Computed values

NaGaAs (C2/m) / PBEsol / calculated bandgap 0.0 eV
Ti₆C₅S (C2/m, No. 12), at 9 gigapascals / r2SCAN / near-Fermi-level density of states (DOS, window half-width ≈ 0.4 eV) 0.276 states/eV per atom
Ag₃K₃SbAs (R3m, No. 160), at 6 gigapascals / evGW0@PBEsol / calculated minimum vertical band gap 1.232 eV / median energy of optical transitions 3.251 eV
sodium hexachloropalladate (R-3, No. 148) / rev-vdW-DF2 / lattice parameter a 6.721 angstrom / lattice parameter c 16.09 angstrom / calculated density 2.890 g cm⁻³ / mean NN distance 2.451 angstrom
Re₃V₃Sb₂ (R32, No. 155) / r2SCAN / cell volume per atom 15 Å³/atom
Al₄BaSe₇ (C2/c, No. 15) / PBEsol / electron effective mass m* 0.25 m₀
AlNbO4 (P21212), +1% biaxial strain in the (100) plane / PBEsol / energy relative to the unstrained structure 1.963 meV atom⁻¹ / half-trace of the in-plane stress tensor (compression negative) 3.363 GPa
AgLi₂Sr (Cmcm, No. 63) / HSE06 / formation energy per atom -0.1 eV per atom
Ir₃Fe (Pm-3m, No. 221), fixed UIr₃ cell / PBEsol / net magnetic moment μ 0.9 μB/atom
Ca₃GeO₅ (P-43m, No. 215), (001) biaxial strain, ε = -1.5% / rigid-ion Morse (force field) / energy relative to the unstrained structure 1.259 meV atom⁻¹ / half-trace of the in-plane stress tensor (compression negative) -0.924 GPa
ordered LuP₀.₂₅As₀.₂₅Sb₀.₅ (P2/m, No. 10) / HSE06 / near-Fermi-level density of states (DOS, window half-width ≈ 0.2 eV) 0.093 states/eV per atom
Sn2SiGe5C2 (Cm) / r2SCAN / lattice parameter a 12.51 angstrom / length of lattice vector b 3.776 angstrom / lattice parameter c 9.472 angstrom / calculated density 5.529 g cm⁻³ / mean NN distance 2.211 angstrom / cell angle beta (conventional cell) 118.8 °